Simulation summary

SevenNet-0 (machine-learned potential) predicts that Ca2LaTaO6 [No. 12] has a cell volume per atom of 14.6 Å^3/atom.
SOGGA predicts that Ti3Mo [No. 74] has an electronic DOS in a window of about ±0.2 eV centered on the Fermi energy of 1.380 states/eV per atom.